Simulation summary

## Ti6VBi [Amm2]
r2SCAN results
bulk resistivity times mean free path along the axis where the product is largest: 59.7 ×10⁻¹⁶ Ω m²

## MnRuAs2 [Pmn21]
r2SCAN results
bulk resistivity times mean free path along the axis where the product is largest: 36.4 ×10⁻¹⁶ Ω m²
spin polarisation of the current: 53 %